Calculated properties

BaZrO$_{3}$ (BZO) in No. 221 (cubic perovskite structure, in tension along [111], other stresses relaxed) was studied in r²SCAN, where its transverse strain ε_[1$\bar{1}$0] under an applied tensile strain of 1% equals -0.3 %, its transverse strain ε_[1$\bar{1}$0] under an applied tensile strain of 2.5% equals -0.7 % and its transverse strain ε_[1$\bar{1}$0] under an applied tensile strain of 5% equals -1.3 %.

Within HSE06 ΔSCF, an added Cl atom (bonded to 1 Si at 2.07 Å; 4.3 Å into the amorphous Si4O5N2 from the interface) at a Si dangling bond (backed by two N and one O) with added Cl (charge 0; 4.2 Å into the amorphous Si4O5N2 from the interface) in a stack of Si$_{4}$O$_{5}$N$_{2}$ on (001)-oriented Si (remark: atoms' shifts narrowly missed their lab check; one small model of the interface) is found to have a Si-VBM-referenced Cl 2p3/2 binding energy E$_{b}$ with single-line calibration to experiment of 198.88 eV.

gaseous AsH(NHMe)2 (name: bis(methylamino)arsine) was studied in G0W0@ωB97X-D3(BJ)//ωB97X-D3(BJ), where its negative of the energy of occupied level 7 relative to vacuum, counted from the highest, degenerate levels grouped equals 14.6 eV, its negative of the energy of occupied level 8 relative to vacuum, counted from the highest, degenerate levels grouped equals 14.8 eV, its negative of the energy of occupied level 9 relative to vacuum, counted from the highest, degenerate levels grouped equals 15.2 eV, its negative of the energy of occupied level 10 relative to vacuum, counted from the highest, degenerate levels grouped equals 15.8 eV, its negative of the energy of occupied level 11 relative to vacuum, counted from the highest, degenerate levels grouped equals 16.5 eV and its negative of the energy of occupied level 12 relative to vacuum, counted from the highest, degenerate levels grouped equals 19.3 eV.

Within DD-PBE0 on HSE06 geometries, a substitutional zirconium impurity at the aluminum site neighboring a substitutional yttrium impurity at the aluminum site in alpha-aluminum oxide in No. 167 (charge 0, spin 1/2, about C3 symmetry, nucleus: Y with 6 O at 2.08 to 2.28 Å, part of the defect, 2.86 Å from the atom with the most spin) (remark: hardly checked against measurements for such a metal; the isotropic part lacks core polarization) is found to have an isotropic HFCC of ⁸⁹Y of -5.30 MHz and an A$_{dip}$(⁸⁹Y) (A∥ = A$_{iso}$ + 2A_dip) of -0.85 MHz.

Within r²SCAN, a Ga atom (bonded to 4 O; 3.60 Å from the defect) at an O vacancy holding one H (charge +1; as H on metal; the missing O was bonded to 3 Ga; nearest metals Ga at 1.6 Å, Ga at 2.2 Å, Ga at 2.7 Å, Zn at 3.2 Å and Ga at 3.5 Å) in amorphous Ga-Zn-O with Ga:Zn = 2:1 (remark: not checked against measurements; a learned potential made the glass; without the cell's charged background, about 0.2 eV higher per unit of positive charge; with the core hole its sign may differ) is found to have an initial-state gallium 1s core-electron binding energy minus its mean value in the film without defects of 0.04 eV and an initial-state contribution to the Ga 1s binding energy shift, referenced to the same atom with no defect present of -0.11 eV.

Within r2SCAN+rVV10, a substitutional iridium impurity at the indium site in indium(III) antimonide-I is found to have a d$_{NN}$(Ir–Sb) at q = +1 of 2.56 Å, a distance of the Ir atom from the lattice site, charge +1 of 0.00 Å, a d$_{NN}$(Ir–Sb) at q = 0 of 2.54 Å and a distance of the Ir atom from the lattice site, charge 0 of 0.15 Å.

A Si atom (bonded to 3 O at 1.62 to 1.69 Å and 1 Si at 2.48 Å; 1.2 Å from the defect's centre; 3.7 Å into the amorphous SiO2 from the interface) at an O vacancy (charge 0; 2.6 Å into the amorphous SiO2 from the interface) in a stack of 4H-SiC(1$\bar{1}$00) with an overlayer of SiO$_{2}$ was studied in PBEsol ΔSCF on HSE06 geometries (remark: atoms' shifts narrowly missed their lab check; one small model of the interface; the frozen core made Si's shifts 12% too large in test molecules), where its XPS binding-energy shift of Si 2p from the same atom's defect-free value equals -0.71 eV, its Si 2p initial-state shift referenced to the same atom without the defect equals -0.08 eV and its ΔE$_{B}$^final(Si 2p), screening term only, vs. the same atom without the defect equals -0.63 eV.

Within RPBE//rev-vdW-DF2, dmap adsorbed on Ni/Si-terminated NiSi(111) precovered with 13.0 Si per nm² (1.54 nm² cell, dmap: 1-dimethylamino-2-propoxide) (remark: the same calculation in rev-vdW-DF2 missed its lab check on clean surfaces; the search may have missed a lower arrangement of the layer; the clean surface's cell may differ in width) is found to have an adsorption energy difference from the bare surface (positive if weaker) of 0.34 eV.

Within ωB97X-D3(BJ), the pre-reaction complex of the gas-phase ligand exchange NbH$_{2}$F$_{3}$ + AlH$_{3}$ → NbH$_{3}$F$_{2}$ + AlH$_{2}$F (singlet) is found to have an Al–F separation for the bond created by the reaction of 3.27 Å and a Mayer bond order for the aluminum–fluorine bond established in the course of the reaction of 0.00.

An O atom (bonded to 2 In and 2 Ga at 1.86 to 2.23 Å) in amorphous InGaZnO_x (In/Ga/Zn molar ratio 2/3/1) (defect-free, quenched sample 4) was studied in LAK on r2SCAN geometries (remark: such values missed their lab check; a learned potential made the glass; the sign means little, as η is near 1), where its ¹⁷O NMR quadrupolar coupling parameter C_Q equals 2.40 MHz.

lone niobium atom on a free-standing one-layer 1T-HfSe$_{2}$ membrane with one missing Se atom in the top face was studied in RPBE on r2SCAN+rVV10 geometries (remark: the same calculation in r2SCAN+rVV10 missed its lab check), where its ΔE$_{min}$ (ref. adatom on pristine sheet) equals -0.35 eV.

Within HSE06 on r2SCAN+rVV10 geometries, a free-standing (-111) film of 3 cation layers cut from monoclinic (P21/c) ZrO2 (with 4 H2O taken up on each face per 44 Å² cell) (remark: not checked against measurements; some molecules are loosely bound and turn easily; sensitive to the arrangement of H) is found to have an unsigned vacuum potential jump ΔV$_{vac}$ between opposite faces of 0.06 eV and an IE shift vs. bare film (from bulk E$_{v}$, avg. of both faces) of -1.54 eV.

Within harmonic transition-state theory on optB88-vdW//rev-vdW-DF2, MoO$_{2}$I$_{2}$* → MoOI$_{2}$* + O* on Mo(110) precovered with 10.7 H/nm² (1.12 nm² cell) (remark: the same calculation in rev-vdW-DF2 missed its lab check on clean surfaces' barriers; may be too fast, as any rise to the separated fragments isn't counted) is found to have a log10 of the unblocked reaction probability per gas-surface encounter at 300 °C (no blocking by the layer) of 0.0.

Within r2SCAN+rVV10, ZrCp(NMe2)3 adsorbed on Si0.5Ge0.5(100), with OH on each dimer's Si and H on its Ge, on alternate sides of the row (coverage 0.82 per nm², reacted: ZrC11H24N3 (with H from the surface, on O)) (remark: not checked against measurements; one random arrangement of the alloy; other products may be lower) is found to have an E$_{ads}$ for reactive adsorption from the gas phase (negative if exothermic) of -2.28 eV.

Within HSE06, a substitutional silver impurity at the hafnium site in monoclinic hafnia in No. 14 (charge 0, spin 1/2, about C1 symmetry, nucleus: O with 1 Ag at 1.97 Å and 2 Hf at 2.09 to 2.12 Å, 2.76 Å from the atom with the most spin) is found to have a site-projected net spin of p character (PAW sphere) of 0.019 electrons.

The N PKA in Si$_{2}$N$_{2}$O (disilicon dinitride oxide) (sinoite structure, axes c < b < a, bonded to 3 Si, 200-atom cell at 0 K, kicked about 3° off the line of one of its bonds, away from that neighbour, 60° from pointing at a bonded neighbour, 14° from the c axis, on a line that passes 1.1 Å from the N atom 2.5 Å ahead, one trajectory after a recoil of 15.7 eV) was studied in r2SCAN molecular dynamics, where its kinetic energy of the primary knock-on atom at 26.46 fs equals 1.60 eV, its kinetic energy of the primary knock-on atom at 41.08 fs equals 0.40 eV, its kinetic energy of the primary knock-on atom at 60.53 fs equals 0.59 eV, its kinetic energy of the primary knock-on atom at 88.12 fs equals 0.06 eV, its kinetic energy of the primary knock-on atom at 130.22 fs equals 0.10 eV and its kinetic energy of the primary knock-on atom at 196.89 fs equals 0.07 eV.